{"formula": "a shorted capacitor of wurtzite Al0.67Sc0.33N (0001) between Pt(111) electrodes", "case": "8 cation planes thick, ordered alloy with zigzag chains of the rarer cation, fcc Pt strained to fit the film, abrupt single-domain model, with Ru in place of the metal of the electrode's first plane at its top interface, polarized away from the top interface, planes counted from the interface that the polarization points away from", "xc": "r2SCAN+rVV10", "remark": "not checked against measurements; an electrode reconstructed", "mean cation Bader charge in cation plane 1 [e]": 2.21, "mean cation Bader charge in cation plane 2 [e]": 2.23, "mean cation Bader charge in cation plane 3 [e]": 2.23, "mean cation Bader charge in cation plane 4 [e]": 2.23, "mean cation Bader charge in cation plane 5 [e]": 2.23, "mean cation Bader charge in cation plane 6 [e]": 2.23}